DFT results

| Crystal | Space group | Case | Theory | Remark | Orientationally averaged effective hole mass (harmonic average) [mₑ] |
|---|---|---|---|---|---|
| CH$_4$N$_2$Se | P2$_1$2$_1$2, no. 18 | at a pressure of 1 GPa | rVV10 | doubtful | 1.025 |